Calculated properties

At the HSE06 level, the (110) surface of NbPdSi [Pnma] (9.7 Å film) shows a density of electronic states g(E) within roughly 0.2 eV on either side of the Fermi level of 0.457 states/eV per atom. According to r2SCAN, a (110) surface slab of VRu intermetallic (ca. 13 Å thick, outermost ruthenium exchanged for copper) (remark: doubtful) has a density of electronic states g(E) within roughly 0.2 eV on either side of the Fermi level of 0.935 states/eV per atom. According to r²SCAN+SOC, rhombohedral La5NS4 [R-3m] has a density of electronic states g(E) within roughly 0.2 eV on either side of the Fermi level of 0.434 states/eV per atom. According to r²SCAN+SOC, the (10-10) face of hexagonal titanium germanide (Ti2Ge) [P-62m] (17.9 Å thick) has a density of electronic states g(E) within roughly 0.2 eV on either side of the Fermi level of 0.792 states/eV per atom. According to r2SCAN, the (001) surface of PdNi2P [Cmcm] (9.7 Å film) has a density of electronic states g(E) within roughly 0.2 eV on either side of the Fermi level of 0.549 states/eV per atom. According to LDA, AuInSn2 [R3m] has a density of electronic states g(E) within roughly 0.2 eV on either side of the Fermi level of 0.423 states/eV per atom and an average Fermi velocity of 10.09 10⁵ m/s. According to vdW-DF2, the (0001) face of rhombohedral NbCo2Ni intermetallic [R-3m] (12.3 Å thick) has a density of electronic states g(E) within roughly 0.2 eV on either side of the Fermi level of 0.947 states/eV per atom, a spin polarisation near the Fermi level of -35.51 % and a highest spin magnetic moment among all atomic sites of 0.652 μB. At the HSE06 level, the (100) surface of YNbAsO [P4/nmm] (9.8 Å film) shows a density of electronic states g(E) within roughly 0.2 eV on either side of the Fermi level of 0.316 states/eV per atom. According to PBEsol, hexagonal hafnium indium gallium nitride (Hf4InGaN2) [P-6m2] has a density of electronic states g(E) within roughly 0.2 eV on either side of the Fermi level of 0.307 states/eV per atom, an arithmetic mean of the Voigt and Reuss shear moduli of 102.1 GPa, an E_VRH of 253.7 GPa, an elastic stiffness c11 of 299.2 GPa, an elastic stiffness c12 of 86.77 GPa and an elastic stiffness c13 of 110.4 GPa. At the AM05 level, the (010) surface of LaPd8In2 [P-1] (12.3 Å film) shows a density of electronic states g(E) within roughly 0.2 eV on either side of the Fermi level of 0.422 states/eV per atom. According to LDA, the (11-20) face of rhombohedral CoPt2Ni4 intermetallic [R3m] (6.5 Å thick) has a density of electronic states g(E) within roughly 0.2 eV on either side of the Fermi level of 1.721 states/eV per atom, a spin polarisation near the Fermi level of -69.05 % and a highest spin magnetic moment among all atomic sites of 1.957 μB. According to HSE06, the (100) surface of SrYGa4 [I-4m2] (4.2 Å film) has a density of electronic states g(E) within roughly 0.2 eV on either side of the Fermi level of 0.515 states/eV per atom.